Relaxed structures from a DFT study of cleavage through a sheet of interstitial H in the (10-10) plane of Si3N4 (P63/m); β-Si3N4-type structure, 9.06 H per nm² or 2 per primitive cell of the plane, neutral cell, cut between atomic planes 1.24 Å apart, with Si outermost on both sides

They can include metastable forms, forms that only their symmetry keeps from distorting, and reference structures, such as a clean host or a free molecule. Many lattices were held, and may come from another functional. Learned potentials proposed many of the starting structures, and made any amorphous part.

A slab (2 H, 16 N and 12 Si atoms), relaxed in r2SCAN with the first 8 atoms held:
30
Lattice="2.9044 0 0 0 7.6034 0 0 0 24.4" pbc="T T F"
N 0.726 5.176 10.893
N 2.178 0 11.119
N 2.178 2.784 11.099
Si 0.726 3.592 11.597
Si 2.178 0.21 12.835
N 0.726 1.018 13.333
N 0.726 3.802 13.314
N 2.178 6.229 13.539
N 0.727 6.505 6.543
N 2.179 1.348 6.908
Si 2.179 7.273 6.946
Si 0.727 2.118 7.56
N 0.728 3.729 7.554
Si 0.727 5.277 7.86
N 2.18 6.054 8.638
N 0.727 1.388 9.175
Si 2.179 1.387 10.092
Si 2.178 6.021 10.443
Si 0.728 5.396 13.994
Si 0.718 2.418 14.354
N 2.168 2.377 15.303
N 0.74 5.244 15.718
Si 2.189 5.195 16.671
Si 2.176 2.195 17.031
N 0.723 1.367 17.503
N 2.171 3.791 17.654
N 2.19 6.567 17.731
Si 0.736 7.384 18.203
H 2.615 3.904 18.555
H 0.741 7.53 19.675

A periodic cell of the crystal with a sheet of the guest (2 H, 16 N and 12 Si atoms), relaxed in r2SCAN with its height free:
30
Lattice="2.9044 0 0 0 7.6034 0 0 0 13.2166" pbc="T T T"
Si 2.217 3.888 0.576
N 0.765 7.48 1.049
N 0.765 4.694 1.104
N 2.217 2.274 1.224
Si 0.765 1.463 1.72
Si 0.765 6.125 2.107
N 2.217 6.152 3.062
H 2.594 3.661 3.249
H 1.865 3.696 3.313
N 0.765 1.323 3.467
Si 2.217 1.26 4.432
Si 2.218 5.891 4.787
N 0.765 5.032 5.227
N 2.217 2.618 5.527
N 2.217 7.478 5.473
Si 0.765 3.454 5.985
Si 2.217 0.095 7.194
N 0.764 0.896 7.704
N 0.764 3.689 7.692
N 2.216 6.111 7.898
Si 0.764 5.281 8.359
Si 0.765 2.301 8.725
N 2.217 2.278 9.674
N 0.765 5.103 10.085
Si 2.218 5.071 11.033
Si 2.216 2.094 11.398
N 0.764 1.255 11.84
N 2.217 3.69 12.075
N 2.217 6.468 12.058
Si 0.765 7.279 12.55

A slab (2 H, 16 N and 12 Si atoms), relaxed in r2SCAN with the first 8 atoms held:
30
Lattice="2.9044 0 0 0 7.6034 0 0 0 24.4" pbc="T T F"
N 0.726 5.176 10.893
N 2.178 0 11.119
N 2.178 2.784 11.099
Si 0.726 3.592 11.597
Si 2.178 0.21 12.835
N 0.726 1.018 13.333
N 0.726 3.802 13.314
N 2.178 6.229 13.539
N 0.723 6.493 6.539
N 2.175 1.338 6.906
Si 2.175 7.263 6.935
Si 0.723 2.109 7.556
N 0.722 3.72 7.557
Si 0.723 5.268 7.858
N 2.175 6.046 8.637
N 0.724 1.384 9.175
Si 2.177 1.387 10.09
Si 2.178 6.021 10.439
Si 0.728 5.396 13.991
Si 0.721 2.419 14.352
N 2.172 2.379 15.304
N 0.741 5.247 15.717
Si 2.191 5.192 16.669
Si 2.181 2.192 17.029
N 0.728 1.361 17.504
N 2.175 3.787 17.648
N 2.194 6.56 17.741
Si 0.74 7.38 18.204
H 2.535 3.909 18.583
H 0.743 7.529 19.678
